Relaxed structures from a DFT study of interstitial O near the interface of amorphous SiO2 on amorphous InGaZnO4

They can include metastable forms and reference structures, such as a clean host or a free molecule. Learned potentials proposed many of the starting structures, and made any amorphous part.

A periodic cell (Ga20In20O151Si35Zn20), relaxed in r2SCAN:
246
Lattice="11 0 0 0 11 0 0 0 26.3236" pbc="T T T"
O 6.874 4.557 0.006
O 4.753 10.307 0.05
Si 9.322 10.088 0.109
O 7.629 9.978 0.176
O 9.768 0.566 0.414
O 6.722 1.903 0.413
O 1.552 7.497 0.528
Zn 8.845 2.158 0.619
O 4.635 3.765 0.573
Zn 0.459 5.803 0.579
Ga 6.281 0.166 0.72
O 2.156 2.519 0.727
O 2.11 10.448 0.819
In 5.399 5.81 0.937
O 9.558 6.047 0.989
O 6.648 7.474 1.154
O 10.003 9.06 1.19
In 8.639 7.582 1.905
Ga 0.928 8.744 1.921
Zn 2.991 3.895 1.986
In 1.899 1.025 2.207
O 9.036 3.283 2.162
O 1.066 4.758 2.189
O 6.049 10.793 2.479
O 4.291 5.433 2.681
Zn 4.602 9.399 2.701
O 2.711 8.49 2.847
Ga 10.682 3.645 2.851
O 5.992 2.887 3.136
O 10.959 7.498 3.093
O 0.737 10.271 3.147
O 0.421 2.036 3.289
O 3.517 10.951 3.344
O 3.115 2.55 3.442
Zn 7.857 2.554 3.473
O 8.151 8.567 3.659
Ga 5.56 4.549 3.78
Zn 3.652 7.019 3.752
Zn 7.435 10.324 3.826
O 7.03 5.657 3.884
Zn 0.806 5.93 3.897
In 5.051 1.235 3.975
O 8.557 0.875 4.194
Ga 2.24 9.89 4.19
O 5.135 8.238 4.255
O 10.359 4.567 4.486
In 10.643 0.644 4.644
Zn 6.83 7.425 4.849
In 9.944 8.189 4.791
O 2.409 6.171 4.944
Ga 2.572 2.215 5.196
O 6.201 10.921 5.253
O 1.744 0.568 5.405
O 4.789 4.662 5.45
In 8.404 4.982 5.389
O 7.311 3.19 5.526
O 2.597 9.028 5.731
O 10.416 9.896 5.748
O 4.312 1.959 5.862
O 8.557 6.996 5.855
Zn 5.071 9.343 5.926
O 0.163 7.011 6.113
In 7.925 1.248 6.314
O 10.1 1.92 6.271
O 1.88 3.604 6.255
Zn 10.883 3.706 6.297
Ga 3.169 5.022 6.283
Ga 1.867 7.537 6.525
Ga 5.659 3.542 6.694
O 6.188 7.961 6.97
O 9.472 4.812 7.298
In 2.023 10.498 7.343
O 2.994 6.406 7.468
Ga 10.002 6.663 7.539
O 4.271 10.194 7.475
Ga 4.541 1.02 7.614
O 6.176 1.881 7.554
O 6.628 4.926 7.633
Zn 9.973 9.887 7.635
O 8.077 10.58 7.582
O 4.034 3.942 7.898
Ga 7.486 8.854 7.912
O 2.763 1.364 8.015
O 1.513 8.597 8.169
Zn 10.385 1.712 8.287
O 9.192 8.162 8.287
O 0.272 0.033 8.422
O 8.522 2.244 8.44
Ga 2.409 3.083 8.426
Zn 5.669 6.594 8.363
Ga 7.972 4.036 8.592
O 0.578 3.291 8.74
O 0.328 6.223 8.858
Ga 6.885 1.426 9.34
In 2.279 7.011 9.434
O 5.081 0.74 9.585
O 4.368 7.596 9.567
O 6.794 9.04 9.629
In 4.702 9.633 9.585
Ga 10.777 4.686 9.663
Zn 4.857 4.012 9.806
O 6.651 3.259 9.905
O 8.944 4.896 9.938
Zn 0.859 9.656 9.959
O 2.697 10.312 10.064
O 3.137 3.002 10.231
O 6.275 5.98 10.387
O 3.402 5.523 10.576
O 7.685 0.683 10.841
In 3.141 1.073 10.926
In 8.296 9.614 10.925
O 10.262 10.286 10.856
Ga 7.917 5.821 11.222
O 1.431 8.075 11.2
O 0.525 4.955 11.341
Ga 4.773 6.569 11.278
O 9.777 2.512 11.429
Zn 2.347 4.201 11.536
O 8.932 7.286 11.7
Ga 10.556 0.87 11.778
In 7.737 2.654 11.764
O 4.28 9.283 11.799
O 1.271 1.521 11.948
In 0.105 6.888 12.303
O 5.146 8.171 12.279
O 5.74 2.465 12.358
Zn 10.575 3.817 12.639
O 7.62 4.623 12.59
O 7.624 9.503 12.908
O 3.618 1.061 13.005
In 2.583 8.815 13.013
O 4.564 5.594 13.072
O 9.949 0.081 13.413
Si 5.099 1.516 13.533
O 2.425 4.086 13.47
O 2.191 6.773 13.456
Zn 8.55 7.903 13.603
Zn 7.937 0.257 13.713
O 10.241 5.499 13.654
O 10.462 8.403 13.685
Ga 5.848 9.244 13.731
O 5.948 0.139 13.761
In 6.007 4.174 13.927
Si 3.127 5.511 13.919
O 1.371 10.225 13.89
In 1.886 1.917 13.97
O 8.219 2.132 14.025
O 10.875 2.672 14.169
Si 10.812 9.909 14.172
O 6.748 7.828 14.581
O 4.097 9.14 14.6
O 5.049 2.526 14.77
Si 9.478 2.541 14.992
Si 9.809 5.434 15.211
O 6.403 5.301 15.538
O 3.453 5.565 15.506
O 8.727 6.633 15.486
O 9.122 4.019 15.567
Si 7.08 6.708 15.721
O 10.305 9.997 15.719
O 2.15 1.901 15.945
O 0.113 5.64 16.125
O 9.708 1.526 16.228
Si 4.062 9.617 16.175
O 5.368 10.55 16.324
O 7.877 10.739 16.509
O 2.737 10.41 16.613
Si 9.476 10.993 16.68
Si 3.616 5.061 17.043
O 4.407 3.678 17.086
Si 2.472 0.937 17.163
O 6.726 7.303 17.179
O 4.285 8.38 17.166
Si 6.502 0.144 17.29
O 6.307 1.741 17.439
Si 0.608 5.483 17.644
O 2.12 4.914 17.668
O 3.781 1.363 18.042
Si 4.954 2.476 17.98
O 4.487 6.035 18.013
Si 5.31 7.417 17.961
O 1.249 0.93 18.219
O 9.915 10.746 18.205
O 0.578 6.979 18.274
O 10.601 4.532 18.491
O 6.458 10.475 18.761
Si 10.91 0.704 19.062
O 10.063 2.063 19.297
O 5.746 8.017 19.411
O 5.341 3.052 19.451
O 2.597 8.083 19.615
Si 1.143 7.372 19.722
Si 10.34 3.572 19.769
Si 5.868 9.56 19.947
O 3.117 4.019 20.443
O 4.34 9.929 20.358
O 0.278 0.036 20.476
O 0.153 8.401 20.482
O 1.308 6.021 20.582
O 0.654 3.503 20.697
Si 4.693 3.833 20.691
O 9.111 4.118 20.698
O 5.276 5.336 20.89
Si 3.319 8.797 20.885
Si 1.766 4.573 21.106
Si 0.598 9.717 21.335
O 6.732 9.761 21.286
O 2.166 9.56 21.721
O 4.027 7.626 21.77
O 4.932 2.992 22.05
Si 5.014 6.387 22.093
Si 8.812 3.964 22.282
O 6.471 6.962 22.44
O 7.52 3.035 22.526
O 1.921 4.72 22.7
O 10.815 9.809 22.722
Si 6.749 10.361 22.809
O 6.069 0.827 22.89
O 8.891 8.037 22.856
Si 6.096 2.426 23.012
O 10.145 3.414 23.009
O 8.532 5.407 23.025
O 8.328 10.603 23.134
Si 7.847 6.878 23.239
O 4.38 5.547 23.355
Si 9.429 9.467 23.43
Si 2.92 5.058 23.91
O 6.073 9.36 23.858
O 5.773 2.89 24.532
Si 10.561 3.432 24.582
O 2.361 6.349 24.734
O 0.734 2.347 24.819
O 2.965 3.695 24.794
O 7.576 6.918 24.846
O 9.707 9.406 25.01
O 2.987 0.926 25.125
O 2.828 9.091 25.079
O 10.901 4.924 25.173
O 9.127 3.165 25.333
Si 2.24 2.37 25.436
In 8.704 5.26 25.651
Si 2.75 7.582 25.717
In 6.183 8.454 25.657
Si 3.151 10.481 25.899
Si 5.942 3.22 26.106
O 4.303 7.288 26.195

A periodic cell (Ga20In20O151Si35Zn20, charge -2), relaxed in r2SCAN:
246
Lattice="11 0 0 0 11 0 0 0 26.3236" pbc="T T T"
O 6.867 4.547 0.001
Si 9.309 10.053 0.1
O 7.619 9.954 0.167
O 9.755 0.544 0.321
O 6.731 1.888 0.409
O 1.54 7.504 0.528
Zn 8.861 2.13 0.635
O 4.634 3.746 0.564
Zn 0.458 5.803 0.598
Ga 6.283 0.153 0.713
O 2.168 2.52 0.73
O 2.148 10.476 0.813
In 5.383 5.783 0.961
O 9.558 6.052 0.98
O 6.646 7.436 1.141
O 9.985 9.057 1.204
In 8.63 7.566 1.919
Zn 2.958 3.878 2.046
Ga 0.93 8.714 1.971
O 8.994 3.305 2.131
In 1.91 1.02 2.229
O 1.048 4.75 2.191
O 6.039 10.77 2.46
O 4.258 5.407 2.687
Zn 4.584 9.384 2.726
Ga 10.648 3.64 2.835
O 2.688 8.477 2.864
O 5.96 2.891 3.098
O 10.934 7.462 3.085
O 0.743 10.254 3.134
O 0.325 1.989 3.174
O 3.52 10.925 3.349
O 3.066 2.507 3.466
Zn 7.835 2.573 3.471
O 8.128 8.562 3.644
Ga 5.539 4.534 3.802
Zn 3.631 7.007 3.767
Zn 7.424 10.319 3.835
O 7.005 5.651 3.857
Zn 0.786 5.904 3.943
In 5.046 1.228 3.954
O 8.541 0.88 4.168
O 5.12 8.213 4.234
Ga 2.221 9.92 4.245
O 10.316 4.567 4.452
In 10.64 0.649 4.628
In 9.919 8.164 4.783
Zn 6.8 7.409 4.851
O 2.395 6.181 4.957
O 6.171 10.894 5.227
Ga 2.598 2.173 5.297
O 1.732 0.537 5.375
In 8.376 4.987 5.399
O 7.306 3.194 5.462
O 4.771 4.691 5.469
O 10.411 9.88 5.683
O 4.388 2.001 5.818
O 8.527 6.997 5.828
O 2.643 9.023 5.755
Zn 5.015 9.321 5.921
O 1.834 3.651 6.108
O 0.155 6.991 6.099
O 10.099 1.938 6.233
In 7.939 1.269 6.297
Zn 10.889 3.717 6.276
Ga 3.134 4.992 6.319
Ga 1.868 7.534 6.515
Ga 5.634 3.546 6.696
O 6.169 7.922 6.915
O 9.485 4.815 7.27
O 6.213 1.906 7.512
O 3.013 6.412 7.462
O 4.319 10.189 7.491
In 2.099 10.469 7.503
O 8.117 10.548 7.477
Ga 4.584 1.009 7.613
O 6.643 4.923 7.594
Ga 10.04 6.645 7.568
Zn 10.012 9.851 7.577
O 2.77 1.454 7.728
Ga 7.471 8.851 7.817
O 3.997 3.908 7.936
O 1.445 8.543 8.145
O 9.181 8.15 8.248
Zn 10.4 1.718 8.262
O 0.245 0.035 8.368
O 8.539 2.267 8.397
Zn 5.672 6.641 8.397
Ga 2.466 2.972 8.633
Ga 7.983 4.052 8.575
O 0.63 3.258 8.785
O 0.349 6.166 8.852
Ga 6.882 1.485 9.324
In 2.286 6.982 9.422
O 5.115 0.793 9.507
O 6.784 9.063 9.525
O 4.333 7.655 9.596
Ga 10.815 4.649 9.715
In 4.703 9.694 9.746
O 2.631 10.483 9.768
O 6.67 3.298 9.906
Zn 4.858 3.98 9.863
O 8.975 4.875 9.921
Zn 0.895 9.655 10.002
O 6.298 6.043 10.338
O 3.193 2.824 10.369
O 3.468 5.438 10.493
In 8.343 9.68 10.718
O 7.757 0.745 10.76
O 10.302 10.307 10.843
In 3.245 0.878 11.244
Ga 7.941 5.844 11.177
O 1.501 8.06 11.171
Ga 4.767 6.578 11.264
O 0.597 4.962 11.356
O 9.853 2.519 11.475
Zn 2.446 4.161 11.585
O 8.998 7.282 11.604
Ga 10.597 0.857 11.838
In 7.785 2.662 11.79
O 4.284 10.099 11.855
O 1.328 1.389 12.093
O 5.793 2.443 12.402
In 0.16 6.898 12.369
O 7.619 4.655 12.546
O 4.809 7.794 12.567
O 7.446 9.537 12.568
Zn 10.682 3.832 12.696
In 2.839 8.735 12.902
O 4.384 5.255 13.024
O 3.659 1.312 13.324
Ga 5.636 9.346 13.297
Zn 8.433 8.021 13.383
O 9.936 10.987 13.412
O 2.174 4.066 13.526
O 2.137 6.725 13.467
Zn 7.93 0.16 13.621
Si 5.223 1.59 13.689
O 10.2 5.49 13.669
O 10.332 8.344 13.699
O 1.388 9.995 13.805
O 6.007 0.169 13.87
In 6.04 4.276 13.92
Si 3.02 5.43 13.931
O 8.251 2.06 13.97
In 1.859 1.969 14.115
O 10.85 2.635 14.21
Si 10.839 9.813 14.153
O 6.877 8.068 14.529
O 4.111 9.26 14.599
O 5.367 2.603 14.915
Si 9.435 2.514 14.988
Si 9.746 5.429 15.221
O 6.286 5.562 15.433
O 9.042 3.998 15.532
O 3.373 5.511 15.512
O 8.717 6.62 15.596
Si 7.088 6.905 15.643
O 10.373 9.998 15.718
O 2.102 2.035 16.108
O 0.084 5.556 16.129
Si 4.075 9.711 16.145
O 9.676 1.519 16.244
O 5.357 10.643 16.412
O 2.749 10.522 16.598
O 7.911 10.699 16.576
Si 9.509 10.968 16.67
Si 3.615 5.073 17.047
O 4.457 3.721 17.14
O 6.688 7.464 17.12
Si 2.501 1.002 17.243
O 4.22 8.468 17.163
Si 6.545 0.164 17.326
O 6.387 1.768 17.511
Si 0.605 5.454 17.634
O 2.126 4.91 17.709
Si 5.276 7.498 17.898
Si 5.021 2.505 18.004
O 4.472 6.104 17.967
O 3.832 1.413 18.098
O 9.992 10.729 18.19
O 0.571 6.958 18.264
O 1.331 0.925 18.366
O 10.603 4.518 18.513
O 6.492 10.508 18.813
Si 10.931 0.687 19.091
O 10.07 2.042 19.313
O 5.707 8.041 19.385
O 5.4 3.074 19.486
O 2.594 8.095 19.605
Si 1.152 7.357 19.701
Si 10.342 3.553 19.776
Si 5.863 9.566 19.946
O 4.338 9.948 20.377
O 0.209 0.009 20.526
O 3.119 3.963 20.459
O 0.157 8.368 20.485
O 1.35 6.009 20.562
O 0.649 3.498 20.717
Si 4.701 3.824 20.708
O 9.107 4.09 20.704
O 5.239 5.343 20.898
Si 3.316 8.807 20.875
Si 1.777 4.559 21.102
Si 0.583 9.683 21.346
O 6.723 9.723 21.299
O 2.158 9.561 21.713
O 4.016 7.639 21.772
O 4.946 2.988 22.07
Si 4.996 6.397 22.097
Si 8.813 3.935 22.288
O 6.463 6.949 22.431
O 7.536 2.988 22.535
O 1.925 4.732 22.695
O 8.884 7.995 22.839
O 10.824 9.739 22.75
Si 6.751 10.328 22.813
O 6.075 0.798 22.895
Si 6.105 2.398 23.022
O 10.151 3.404 23.018
O 8.509 5.375 23.018
O 8.334 10.563 23.134
Si 7.833 6.847 23.236
O 4.373 5.563 23.367
Si 9.423 9.415 23.435
Si 2.911 5.072 23.916
O 6.079 9.327 23.86
O 5.783 2.866 24.537
Si 10.566 3.429 24.592
O 2.347 6.367 24.727
O 0.744 2.35 24.823
O 2.962 3.709 24.795
O 7.566 6.893 24.84
O 9.681 9.327 25.015
O 3.001 0.941 25.104
O 2.827 9.096 25.078
O 10.903 4.923 25.175
O 9.134 3.155 25.341
Si 2.251 2.377 25.445
In 8.697 5.243 25.667
Si 2.74 7.591 25.724
In 6.171 8.433 25.668
Si 3.165 10.495 25.887
Si 5.946 3.204 26.113
O 4.289 7.277 26.206
O 4.773 10.309 26.319

A periodic cell (Ga20In20O151Si35Zn20, charge +2, net moment 2 μB), relaxed in HSE06:
246
Lattice="11 0 0 0 11 0 0 0 26.3236" pbc="T T T"
Si 9.314 10.07 0.123
O 7.627 9.961 0.236
O 9.777 0.539 0.421
O 6.727 1.898 0.363
Zn 8.864 2.145 0.511
O 4.668 3.753 0.533
O 1.572 7.506 0.523
Zn 0.444 5.825 0.579
Ga 6.278 0.169 0.716
O 2.196 2.509 0.731
O 2.187 10.457 0.823
In 5.396 5.791 0.878
O 9.534 6.048 0.998
O 6.636 7.453 1.114
O 10.004 9.044 1.205
In 8.594 7.6 1.852
Ga 0.942 8.722 1.918
Zn 3.032 3.873 1.97
O 9.093 3.2 2.127
In 1.938 1.009 2.195
O 1.069 4.731 2.183
O 6.029 10.809 2.488
O 4.34 5.414 2.673
Zn 4.595 9.404 2.731
Ga 10.71 3.602 2.834
O 2.729 8.473 2.864
O 0.02 7.475 3.108
O 0.773 10.278 3.109
O 6.018 2.85 3.204
O 0.496 2.029 3.345
Zn 7.872 2.457 3.361
O 3.507 10.952 3.405
O 3.162 2.555 3.475
O 8.16 8.521 3.667
Ga 5.563 4.521 3.8
Zn 3.679 6.999 3.762
Zn 7.41 10.283 3.817
Zn 0.847 5.88 3.86
In 5.038 1.226 4.022
O 7.031 5.618 3.953
O 8.561 0.833 4.191
Ga 2.23 9.847 4.185
O 5.148 8.243 4.288
O 10.367 4.488 4.496
In 10.637 0.609 4.589
In 9.947 8.097 4.764
Zn 6.839 7.399 4.867
O 2.417 6.137 4.962
Ga 2.558 2.194 5.187
O 6.212 10.934 5.283
In 8.425 4.913 5.359
O 1.722 0.569 5.458
O 4.79 4.605 5.479
O 7.29 3.161 5.632
O 10.592 9.802 5.612
O 2.641 9.008 5.732
O 4.261 1.892 5.942
O 8.605 6.933 5.894
Zn 5.058 9.338 5.985
O 0.165 7.013 6.164
In 7.848 1.192 6.298
O 1.86 3.542 6.321
Zn 10.836 3.56 6.28
Ga 3.165 4.984 6.296
O 10.033 1.754 6.355
Ga 1.881 7.523 6.527
Ga 5.684 3.526 6.742
O 6.208 7.964 6.972
O 9.441 4.682 7.274
O 8.221 10.353 7.348
In 2.074 10.478 7.298
Zn 10.084 10.154 7.383
O 3.034 6.398 7.464
Ga 9.989 6.502 7.504
O 6.176 1.852 7.649
O 4.27 10.202 7.571
Ga 4.52 1.021 7.676
O 6.554 4.838 7.836
O 4.001 3.892 7.893
Ga 7.509 8.788 7.961
O 1.53 8.621 8.16
O 2.748 1.293 8.279
Zn 5.599 6.637 8.318
O 0.337 0.026 8.449
Zn 10.343 1.707 8.41
Ga 2.373 3.082 8.416
O 8.473 2.214 8.625
O 8.828 7.561 8.587
Ga 7.991 4.018 8.716
O 0.553 3.24 8.829
O 0.386 6.165 8.811
In 2.321 7.031 9.405
Ga 6.793 1.55 9.486
O 4.347 7.76 9.482
O 5.02 0.794 9.663
Ga 10.868 4.697 9.741
O 6.923 9.268 9.653
Zn 4.847 4.126 9.77
In 4.803 9.719 9.796
O 9.019 4.989 9.944
Zn 0.818 9.646 9.942
O 6.611 3.32 10.19
Ga 8.273 6.705 10.206
O 3.082 3.113 10.258
O 6.462 6.413 10.264
O 3.677 5.622 10.533
O 2.712 10.14 10.531
In 2.978 1.148 10.732
O 10.277 10.496 10.852
O 7.495 0.736 10.999
O 1.389 8.037 11.084
In 8.349 9.802 11.081
Ga 4.909 6.933 11.219
O 0.68 4.982 11.394
O 9.671 2.563 11.598
Zn 2.575 4.411 11.605
O 9.093 7.574 11.581
Ga 10.554 0.969 11.931
O 4.835 8.786 11.925
O 1.307 1.57 12.1
In 7.621 2.503 12.062
In 0.211 6.974 12.399
O 3.82 0.492 12.523
O 7.967 4.756 12.638
In 2.763 9.201 12.596
Zn 10.76 3.802 12.662
O 7.149 5.62 12.668
O 5.673 2.592 12.932
O 4.628 6.373 13.019
O 7.604 9.521 12.994
O 9.923 0.047 13.481
Si 4.891 1.226 13.463
O 2.966 4.507 13.511
O 2.142 7.177 13.489
O 10.315 5.503 13.63
Zn 8.518 7.91 13.583
Ga 5.746 9.198 13.555
O 10.439 8.409 13.768
O 5.963 0.12 13.899
Si 3.281 6.109 13.862
O 1.369 10.272 13.867
Zn 7.919 0.151 14.125
O 8.272 2.076 14.107
In 1.817 1.459 14.165
O 10.944 2.635 14.188
Si 10.821 9.898 14.23
In 4.833 3.861 14.523
O 6.557 7.758 14.45
O 4.049 9.263 14.511
O 3.951 1.939 14.602
Si 9.551 2.541 15.022
O 6.335 5.062 15.078
Si 9.772 5.466 15.156
O 8.532 6.533 15.209
Si 6.869 6.517 15.442
O 9.189 4.026 15.545
O 3.599 5.905 15.49
O 10.349 10.037 15.785
O 1.666 1.716 16.142
Si 4.062 9.608 16.11
O 10.946 5.861 16.159
O 9.744 1.566 16.287
O 5.383 10.488 16.383
O 7.886 10.854 16.436
O 2.776 10.407 16.641
Si 9.506 0.041 16.731
O 4.346 3.799 16.789
Si 3.543 5.249 16.992
O 6.586 6.953 16.968
O 4.278 8.293 16.998
Si 6.486 0.227 17.247
O 6.165 1.828 17.218
Si 2.347 0.851 17.281
O 2.039 4.99 17.474
Si 0.525 5.578 17.627
Si 4.857 2.592 17.833
Si 5.306 7.392 17.85
O 3.664 1.54 17.957
O 4.397 6.059 18.088
O 0.573 7.03 18.32
O 9.857 10.76 18.26
O 1.319 0.646 18.504
O 10.598 4.558 18.463
O 6.533 10.683 18.761
Si 10.868 0.647 19.188
O 5.28 3.263 19.227
O 5.888 8.14 19.163
O 10.124 2.077 19.262
O 2.619 8.129 19.589
Si 10.362 3.589 19.743
Si 1.185 7.399 19.755
Si 5.938 9.632 19.849
O 4.396 9.953 20.226
O 3.133 3.989 20.467
O 0.054 0.014 20.648
Si 4.724 3.895 20.609
O 1.403 6.03 20.561
O 0.21 8.396 20.556
O 0.676 3.531 20.659
O 9.136 4.119 20.673
O 5.254 5.409 20.824
Si 3.36 8.875 20.826
Si 1.789 4.575 21.109
O 6.763 9.75 21.216
Si 0.619 9.716 21.415
O 2.225 9.684 21.645
O 4.087 7.717 21.712
O 5.103 2.985 21.88
Si 5.012 6.434 22.053
Si 8.868 3.972 22.264
O 6.48 6.951 22.423
O 7.625 2.996 22.529
O 1.901 4.718 22.703
Si 6.836 10.353 22.741
O 6.148 0.816 22.829
O 8.917 8.012 22.837
Si 6.178 2.413 22.94
O 10.938 9.685 22.858
O 10.219 3.465 22.984
O 8.54 5.402 22.998
O 8.426 10.58 23.023
Si 7.86 6.869 23.213
O 4.346 5.577 23.281
Si 9.47 9.425 23.432
O 6.191 9.369 23.823
Si 2.914 5.078 23.891
O 5.79 2.885 24.452
Si 10.597 3.476 24.56
O 2.368 6.366 24.721
O 0.752 2.386 24.841
O 2.98 3.72 24.788
O 7.587 6.911 24.82
O 9.633 9.371 25.027
O 3 0.943 25.11
O 2.84 9.104 25.067
O 10.904 4.961 25.175
O 9.152 3.2 25.283
Si 2.266 2.387 25.43
In 8.715 5.278 25.63
In 6.205 8.459 25.615
Si 2.762 7.597 25.7
Si 3.183 10.495 25.872
Si 5.96 3.213 26.03
O 4.315 7.291 26.168
O 6.881 4.552 26.268
O 4.788 10.314 26.318

A periodic cell (Ga20In20O151Si35Zn20, charge +2, net moment 2 μB), relaxed in HSE06:
246
Lattice="11 0 0 0 11 0 0 0 26.3236" pbc="T T T"
Si 9.316 10.067 0.12
O 7.629 9.958 0.235
O 9.779 0.536 0.414
O 6.729 1.896 0.362
Zn 8.868 2.142 0.504
O 4.67 3.751 0.531
O 1.575 7.504 0.522
Zn 0.446 5.825 0.576
Ga 6.279 0.166 0.714
O 2.197 2.507 0.73
O 2.188 10.454 0.821
In 5.398 5.788 0.879
O 9.536 6.047 0.996
O 6.638 7.45 1.112
O 10.006 9.043 1.202
In 8.596 7.599 1.849
Ga 0.946 8.723 1.915
Zn 3.033 3.871 1.969
O 9.097 3.201 2.119
In 1.939 1.007 2.193
O 1.071 4.731 2.18
O 6.029 10.809 2.486
O 4.341 5.412 2.673
Zn 4.596 9.404 2.731
Ga 10.712 3.602 2.83
O 2.731 8.473 2.864
O 0.023 7.475 3.105
O 0.775 10.278 3.106
O 6.02 2.85 3.206
O 0.497 2.029 3.341
Zn 7.873 2.455 3.345
O 3.508 10.952 3.404
O 3.163 2.555 3.476
O 8.161 8.522 3.663
Ga 5.564 4.522 3.803
Zn 3.681 6.999 3.762
Zn 7.412 10.284 3.814
Zn 0.851 5.88 3.856
In 5.038 1.226 4.022
O 7.033 5.618 3.95
O 8.561 0.837 4.186
Ga 2.231 9.847 4.185
O 5.15 8.243 4.287
O 10.368 4.488 4.494
In 10.638 0.611 4.586
In 9.948 8.096 4.76
Zn 6.841 7.4 4.864
O 2.419 6.136 4.961
Ga 2.558 2.194 5.188
O 6.214 10.934 5.28
In 8.427 4.914 5.357
O 1.722 0.569 5.457
O 4.792 4.608 5.483
O 7.289 3.169 5.639
O 10.594 9.802 5.605
O 2.643 9.008 5.732
O 4.261 1.892 5.941
O 8.605 6.932 5.888
Zn 5.061 9.339 5.984
O 0.166 7.014 6.163
In 7.849 1.197 6.292
O 1.859 3.542 6.323
Zn 10.836 3.563 6.279
Ga 3.165 4.985 6.297
O 10.033 1.758 6.351
Ga 1.88 7.525 6.529
Ga 5.688 3.533 6.748
O 6.211 7.967 6.972
O 9.442 4.687 7.279
O 8.227 10.36 7.338
In 2.078 10.479 7.298
Zn 10.088 10.152 7.376
O 3.022 6.394 7.467
Ga 9.992 6.506 7.505
O 6.179 1.851 7.647
O 4.273 10.206 7.569
Ga 4.519 1.026 7.676
O 6.554 4.844 7.848
O 4.001 3.89 7.894
Ga 7.511 8.799 7.956
O 1.531 8.623 8.16
O 2.748 1.296 8.277
Zn 5.622 6.644 8.332
O 0.338 0.027 8.441
Zn 10.345 1.708 8.406
Ga 2.37 3.083 8.417
O 8.478 2.22 8.628
O 8.83 7.568 8.577
Ga 7.995 4.024 8.724
O 0.551 3.244 8.837
O 0.384 6.173 8.82
In 2.326 7.038 9.407
Ga 6.797 1.545 9.48
O 4.354 7.759 9.48
O 6.928 9.29 9.644
O 5.019 0.799 9.667
Ga 10.868 4.704 9.748
Zn 4.842 4.124 9.765
In 4.806 9.722 9.788
Zn 0.818 9.662 9.946
O 9.019 4.997 9.961
O 6.607 3.314 10.177
Ga 8.293 6.727 10.21
O 3.081 3.115 10.26
O 6.483 6.44 10.282
O 3.686 5.625 10.537
O 2.716 10.148 10.518
In 2.981 1.151 10.739
O 10.283 10.537 10.846
O 7.5 0.743 10.999
O 1.397 8.053 11.088
In 8.363 9.812 11.075
Ga 4.919 6.937 11.223
O 0.684 4.992 11.402
O 9.129 7.644 11.546
O 9.645 2.599 11.612
Zn 2.578 4.415 11.608
Ga 10.544 1 11.937
O 4.835 8.789 11.922
O 1.3 1.594 12.101
In 7.599 2.51 12.061
In 0.223 6.986 12.403
O 3.787 0.462 12.546
O 6.913 4.812 12.482
In 2.769 9.213 12.595
Zn 10.744 3.828 12.671
O 7.818 5.561 12.659
O 5.642 2.544 12.927
O 4.647 6.377 13.023
O 7.604 9.538 12.988
O 9.916 0.061 13.481
Si 4.865 1.194 13.481
O 2.988 4.503 13.511
O 2.153 7.168 13.483
O 10.287 5.52 13.625
Zn 8.526 7.932 13.582
Ga 5.75 9.181 13.551
O 10.44 8.417 13.771
O 5.945 0.098 13.92
Si 3.299 6.107 13.862
O 1.365 10.281 13.863
Zn 7.905 0.162 14.118
O 8.25 2.095 14.102
In 1.804 1.467 14.169
O 10.927 2.642 14.185
Si 10.817 9.911 14.228
O 6.59 7.724 14.394
In 4.846 3.841 14.525
O 4.055 9.235 14.517
O 3.938 1.923 14.619
Si 9.535 2.551 15.019
O 6.346 5.053 15.08
Si 9.77 5.474 15.162
O 8.545 6.548 15.262
Si 6.878 6.51 15.433
O 9.176 4.035 15.541
O 3.608 5.906 15.491
O 10.348 10.048 15.783
O 1.643 1.726 16.146
O 10.971 5.84 16.145
Si 4.049 9.598 16.112
O 9.721 1.572 16.281
O 5.378 10.46 16.399
O 7.878 10.847 16.432
O 2.767 10.419 16.615
Si 9.496 0.044 16.727
O 4.352 3.793 16.783
O 6.559 6.99 16.937
Si 3.551 5.244 16.989
O 4.232 8.29 17.02
Si 6.481 0.215 17.25
O 6.156 1.815 17.212
Si 2.335 0.854 17.274
O 2.05 4.982 17.477
Si 0.536 5.568 17.621
Si 4.853 2.584 17.83
Si 5.289 7.397 17.846
O 3.653 1.54 17.953
O 4.407 6.048 18.087
O 0.577 7.022 18.311
O 9.847 10.763 18.256
O 1.313 0.635 18.5
O 10.603 4.552 18.458
O 6.535 10.684 18.767
Si 10.863 0.642 19.185
O 5.277 3.254 19.225
O 5.883 8.14 19.158
O 10.124 2.075 19.259
O 2.619 8.122 19.587
Si 10.365 3.586 19.739
Si 1.184 7.393 19.748
Si 5.936 9.628 19.849
O 4.394 9.95 20.226
O 3.134 3.988 20.467
O 0.207 8.392 20.547
O 0.048 0.008 20.644
Si 4.725 3.89 20.607
O 1.399 6.025 20.557
O 0.678 3.526 20.656
O 9.139 4.118 20.668
O 5.257 5.403 20.822
Si 3.358 8.87 20.823
Si 1.788 4.572 21.108
O 6.76 9.743 21.218
Si 0.615 9.71 21.409
O 2.221 9.678 21.64
O 4.085 7.711 21.708
O 5.104 2.981 21.878
Si 5.012 6.429 22.05
Si 8.869 3.969 22.26
O 6.479 6.948 22.422
O 7.627 2.991 22.523
O 1.899 4.717 22.701
Si 6.835 10.349 22.741
O 6.149 0.812 22.828
O 8.916 8.007 22.834
Si 6.18 2.41 22.938
O 10.937 9.678 22.853
O 10.221 3.463 22.979
O 8.539 5.397 22.994
O 8.426 10.575 23.021
Si 7.859 6.865 23.21
O 4.346 5.572 23.278
Si 9.47 9.419 23.429
O 6.191 9.366 23.823
Si 2.914 5.075 23.889
O 5.794 2.883 24.45
Si 10.598 3.475 24.556
O 2.37 6.363 24.719
O 0.753 2.384 24.839
O 2.981 3.716 24.786
O 7.587 6.906 24.817
O 9.633 9.366 25.024
O 3 0.94 25.109
O 2.842 9.101 25.065
O 10.905 4.959 25.172
O 9.153 3.198 25.277
Si 2.266 2.384 25.428
In 8.716 5.276 25.629
In 6.206 8.455 25.614
Si 2.764 7.594 25.698
Si 3.184 10.492 25.87
Si 5.962 3.211 26.028
O 4.317 7.288 26.166
O 6.883 4.549 26.268
O 4.789 10.312 26.317
